DFT results

Task: estimate the DFT-r2SCAN result for Tb3Mn3Ga2Si (P-62m).
Answer: Fermi-level DOS projected onto Tb 5d orbitals (per eV per Tb atom) 0.55, Fermi-level DOS projected onto Mn 3d orbitals (per eV per Mn atom) 0.50, Fermi-level DOS projected onto Ga 4s orbitals (per eV per Ga atom) 0.006, Fermi-level DOS projected onto Ga 4p orbitals (per eV per Ga atom) 0.23 and Fermi-level DOS projected onto Si 3p orbitals (per eV per Si atom) 0.13

Q: What does DFT-r2SCAN give for Sc6Pt5Zn (Immm)?
A: The Fermi-level DOS projected onto Sc 3d orbitals (per eV per Sc atom) is 0.58, the Fermi-level DOS projected onto Pt 5d orbitals (per eV per Pt atom) is 0.23 and the Fermi-level DOS projected onto Zn 3d orbitals (per eV per Zn atom) is 0.014.